{"formula": "MnTl2Cl4", "sg": "P21/m", "case": "(011)-oriented surface", "xc": "r2SCAN+rVV10", "surface energy per unit area [J/m^2]": 0.17}
{"formula": "HfNb2C2", "sg": "R-3m", "case": "(01-15) surface", "xc": "r2SCAN+rVV10", "surface energy per unit area [J/m^2]": 2.50}
{"formula": "wurtzite indium monoantimonide", "case": "(21-30)-oriented surface", "xc": "r2SCAN+rVV10", "surface energy per unit area [J/m^2]": 0.50}
{"formula": "α-elemental thallium", "case": "(20-23)-oriented surface", "measured": "Tl (phase not stated): mean surface energy 0.56 J/m² (553 K)", "xc": "r2SCAN+rVV10", "surface energy per unit area [J/m^2]": 0.53}
{"formula": "Ti3HfSi2", "sg": "Fmm2", "case": "(131)-oriented surface", "xc": "r2SCAN meta-GGA", "surface energy per unit area [J/m^2]": 2.26}
{"formula": "AlInAuCuTe4", "sg": "I-4", "case": "(102)-oriented surface", "xc": "r2SCAN+rVV10", "surface energy per unit area [J/m^2]": 0.43}
{"formula": "MgNi27Si26", "sg": "Pm-3m", "case": "(110) surface, no spin", "xc": "r2SCAN meta-GGA", "surface energy per unit area [J/m^2]": 0.58}
{"formula": "PdCa4O6", "sg": "R-3c", "case": "(11-20)-oriented surface", "xc": "r2SCAN meta-GGA", "surface energy per unit area [J/m^2]": 1.00}